DFT results

| formula | case | theory | remark | result |
|---|---|---|---|---|
| wurtzite GaN with 33.3% Sc on the cation sublattice | (0001) film, +1% epitaxial strain, one Ga₃₂Sc₁₆N₄₈ SQS supercell, single-domain state | r2SCAN | not checked against measurements | 33 component of the piezoelectric stress tensor e 1.98 C/m2; 31 component of the piezoelectric stress tensor e -0.47 C/m2; 15 component of the piezoelectric stress tensor e -0.18 C/m2; substrate-clamped piezoelectric coefficient (e31,f) -1.56 C/m2 |
| HfO₂ (polar orthorhombic Pca2₁) doped with Sc on 6.25% of the cation sublattice and charge-balanced by vacancies on 1.56% of O sites | single-domain (111) epitaxial film at +1% in-plane biaxial strain, single Hf₃₀Sc₂O₆₃ SQS, 1 ∥ long axis, 3 ∥ polarization defined relative to the fluorite phase | LDA | not checked against measurements | 33 component of the piezoelectric stress tensor e -1.16 C/m2; 31 component of the piezoelectric stress tensor e -1.30 C/m2; 32 component of the piezoelectric stress tensor e -1.28 C/m2; 15 component of the piezoelectric stress tensor e -0.17 C/m2; 24 component of the piezoelectric stress tensor e 0.71 C/m2 |
| polar orthorhombic (Pca21) ZrO2 with Mg on 3.12% of the cation sites and compensating vacancies on 1.56% of the O sites | (111) film at 0% biaxial strain, one quasi-random Zr31MgO63 cell, single domain, axis 1 the long one and 3 along the polarization as counted from fluorite | PBEsol | not checked against measurements | 33 component of the piezoelectric stress tensor e -1.41 C/m2; 31 component of the piezoelectric stress tensor e -1.41 C/m2; 32 component of the piezoelectric stress tensor e -1.72 C/m2; 15 component of the piezoelectric stress tensor e -0.25 C/m2; 24 component of the piezoelectric stress tensor e 0.75 C/m2 |
| substoichiometric polar Pca2_1 HfO₂ with uncompensated oxygen vacancies occupying 3.12% of the O sublattice | monodomain (001) film under +2% biaxial epitaxial strain, Hf₃₂O₆₂ cell, long axis along 1, polarization (relative to fluorite) along 3 | PBEsol | not checked against measurements | 33 component of the piezoelectric stress tensor e -2.17 C/m2; 31 component of the piezoelectric stress tensor e -2.41 C/m2; 32 component of the piezoelectric stress tensor e -1.63 C/m2; 15 component of the piezoelectric stress tensor e -0.46 C/m2; 24 component of the piezoelectric stress tensor e 0.53 C/m2 |
| wurtzite Al₀.₇₅Sc₀.₂₅N with 25% Ga on the cation sublattice | zero stress, single Al₂₄Sc₁₂Ga₁₂N₄₈ SQS, monodomain state | LDA | not checked against measurements | 33 component of the piezoelectric stress tensor e 2.07 C/m2; 31 component of the piezoelectric stress tensor e -0.70 C/m2; 15 component of the piezoelectric stress tensor e -0.31 C/m2; substrate-clamped piezoelectric coefficient (e31,f) -1.78 C/m2 |
| Sr-doped ferroelectric ZrO₂ (Pca21, 6.25% cation substitution, 3.12% of O sites vacant for charge compensation) with dopants filling adjacent (001) cation planes one after another | zero stress, Zr₃₀Sr₂O₆₂ supercell, single domain, axis 1 ∥ long axis, axis 3 ∥ P (fluorite reference) | r2SCAN | not checked against measurements; functionals disagree widely | 33 component of the piezoelectric stress tensor e -0.96 C/m2 |
| Hf₀.₅Zr₀.₅O₂ (polar orthorhombic Pca2₁) doped with La on 12.5% of the cation sublattice and charge-balanced by vacancies on 3.12% of O sites | single-domain (111) epitaxial film at 0% in-plane biaxial strain, single Hf₁₄Zr₁₄La₄O₆₂ SQS, 1 ∥ long axis, 3 ∥ polarization defined relative to the fluorite phase | r2SCAN+rVV10 | not checked against measurements; functionals disagree widely | 33 component of the piezoelectric stress tensor e 0.18 C/m2 |
| wurtzite GaN with Ca on 8.33% of the cation sites and Ge on 8.33% of the cation sites | stress-free, one quasi-random Ga40Ca4Ge4N48 cell, single domain | r2SCAN+rVV10 | not checked against measurements | 33 component of the piezoelectric stress tensor e 0.81 C/m2; 31 component of the piezoelectric stress tensor e -0.41 C/m2; 15 component of the piezoelectric stress tensor e -0.34 C/m2; substrate-clamped piezoelectric coefficient (e31,f) -0.66 C/m2 |
| wurtzite GaN with 8.33% La on the cation sublattice | (0001) film, -3% epitaxial strain, one Ga₄₄La₄N₄₈ SQS supercell, single-domain state | r2SCAN | not checked against measurements | 33 component of the piezoelectric stress tensor e 0.46 C/m2; 31 component of the piezoelectric stress tensor e -0.71 C/m2; 15 component of the piezoelectric stress tensor e -0.54 C/m2; substrate-clamped piezoelectric coefficient (e31,f) -0.85 C/m2 |
| (Mg, Ti)-codoped w-AlN with Mg on 8.33% and Ti on 8.33% of cation sites | (0001) film, 0% epitaxial strain, one Al₄₀Mg₄Ti₄N₄₈ SQS supercell, single-domain state | LDA | not checked against measurements | 33 component of the piezoelectric stress tensor e 2.02 C/m2; 31 component of the piezoelectric stress tensor e -0.67 C/m2; 15 component of the piezoelectric stress tensor e -0.31 C/m2; substrate-clamped piezoelectric coefficient (e31,f) -1.50 C/m2 |
| Hf₀.₅Zr₀.₅O₂ (polar orthorhombic Pca2₁) doped with Co on 3.12% of the cation sublattice and charge-balanced by vacancies on 1.56% of O sites | at zero stress, single quasirandom Zr₁₆Hf₁₅CoO₆₃ supercell without domain walls, tensor axes: 1 long axis, 3 along P (P = 0 in fluorite) | LDA | not checked against measurements; the gap is narrow, which makes responses unsure | 33 component of the piezoelectric stress tensor e -1.57 C/m2; 31 component of the piezoelectric stress tensor e -1.17 C/m2; 32 component of the piezoelectric stress tensor e -1.60 C/m2; 15 component of the piezoelectric stress tensor e -0.17 C/m2; 24 component of the piezoelectric stress tensor e 0.72 C/m2 |
| Hf₀.₅Zr₀.₅O₂ (polar orthorhombic Pca2₁) doped with Mg on 3.12% of the cation sublattice and charge-balanced by vacancies on 1.56% of O sites | single-domain (001) epitaxial film at +2% in-plane biaxial strain, single Zr₁₆Hf₁₅MgO₆₃ SQS, 1 ∥ long axis, 3 ∥ polarization defined relative to the fluorite phase | r2SCAN | not checked against measurements | 33 component of the piezoelectric stress tensor e -1.94 C/m2; 31 component of the piezoelectric stress tensor e -3.29 C/m2; 32 component of the piezoelectric stress tensor e -2.01 C/m2; 15 component of the piezoelectric stress tensor e -0.61 C/m2; 24 component of the piezoelectric stress tensor e 0.44 C/m2 |